Computed values

compound  space group  system  method  remark  result
CdZn2Se3  P3m1, #156  at a pressure of 3 GPa  PET-OMAD-S (machine-learned potential)  -  lowest optical phonon at the zone centre (negative if imaginary) 32.97 cm⁻¹
Si4CGe3  P-4m2  -  DFT (PBEsol)  -  lowest optical phonon at the zone centre (negative if imaginary) 75.81 cm⁻¹
SrLa2Ga3  P4/mmm, #123  -  DFT (PBEsol)  -  lowest optical phonon at the zone centre (negative if imaginary) 53.64 cm⁻¹
Al4NAs3  Amm2  -  GFN1-xTB (tight binding)  doubtful: it relaxed to a cell whose proportions differ from the given one's by over 8%  lowest optical phonon at the zone centre (negative if imaginary) 12.44 cm⁻¹
ferric niobate (FeNbO4)  Pnc2, #30  at the lattice parameters of ScNbO4  DFT (r2SCAN)  -  lowest optical phonon at the zone centre (negative if imaginary) 78.92 cm⁻¹
Cd3Zn3S2Se4  Cm, #8  -  DFT (PBEsol)  -  lowest optical phonon at the zone centre (negative if imaginary) 39.25 cm⁻¹
AgNi4Sn  F-43m, #216  at the lattice parameters of AgCu4Sn  DFT (r2SCAN)  -  lowest optical phonon at the zone centre (negative if imaginary) 77.41 cm⁻¹
Ga4AlN4Sb  R3m, #160  -  DFT (PBEsol)  -  lowest optical phonon at the zone centre (negative if imaginary) 29.01 cm⁻¹
ordered Si0.25Ge0.75  R3m, #160  (0001) in-plane biaxial strain of -1.5%  MACE-MPA-0 (machine-learned potential)  -  lowest optical phonon at the zone centre (negative if imaginary) 57.49 cm⁻¹
CaAl2Te4  Cccm  -  DFT (r2SCAN)  -  lowest optical phonon at the zone centre (negative if imaginary) 28.84 cm⁻¹; mean lattice thermal conductivity at 300 K 1.163 W/(m K); mean lattice thermal conductivity at 300 K with a single isotope of each element 1.171 W/(m K)
Ba2Rh  P-3m1, #164  at the lattice parameters of Ba2Au  DFT (PBEsol)  -  lowest optical phonon at the zone centre (negative if imaginary) 35.88 cm⁻¹; resistivity from phonons at 300 K (in the basal plane) 46.30 μΩ cm; resistivity from phonons at 300 K (along c) 49.29 μΩ cm; electron-phonon coupling constant λ 0.306; electrons' mean free path at 300 K 6.074 nm
Cu2CdGeS2Te2  Fmm2, #42  -  DFT (r2SCAN)  -  lowest optical phonon at the zone centre (negative if imaginary) 46.01 cm⁻¹